crystal  space group  system  lab value  theory  result
SnF2  P41212  +2% biaxial strain in the (110) plane, other dimensions held  -  r²SCAN  ε∞ (isotropic average) 2.979; n∞ (orientational average) 1.726
tetragonal PbBe2Ge2  P4/nmm  uniaxially strained by +1.5% along [100]  -  LDA  unit-cell parameter c 9.990 Å; mass density 7.548 g cm⁻³; nearest-neighbor distance averaged over all atoms 2.503 Å; shortest Pb–X distance (X in the first shell) 3.057 Å; maximum first-shell bond length around lead 3.310 Å; average strain perpendicular to the loading direction -0.508 %
orthorhombic LaCoO3  Imma  ferromagnetic  -  LDA (VWN)  density of states within about 0.2 eV of the Fermi energy 0.791 states/eV per atom; spin polarisation near the Fermi level -69.75 %; largest on-site spin moment 1.200 Bohr magnetons
LiCrC2O6  R32  -  -  PET-OMat-S (machine-learned potential)  volume 10 Å^3/atom
zinc blende ZnS  F-43m  (111) in-plane biaxial strain of +2%  -  PET-OMAD-S+D3(BJ) (machine-learned potential)  frequency of the lowest Γ-point optical mode (negative values denote imaginary frequencies) 277.1 1/cm
Cr3MnSi4  R3  +1.6% biaxial strain in the (0001) plane  -  LDA  (0001) out-of-plane strain -1.099 %
orthorhombic SiHfO4  Cmmm  -  SiHfO4 (hafnon, zircon type, I41/amd): density 6.976 g/cm³ (from X-ray cell)  PBEsol  mass density 7.414 g cm⁻³; nearest-neighbor distance averaged over all atoms 1.848 Å; lattice parameter a 6.329 Å; cell parameter along the b axis 6.501 Å; unit-cell parameter c 2.945 Å; average nearest-neighbor distance at the 6-coordinate Si site 1.841 Å
monoclinic W3Mo5N8  Cm  -  -  PET-OMat-S (machine-learned potential)  volume 10 Å^3/atom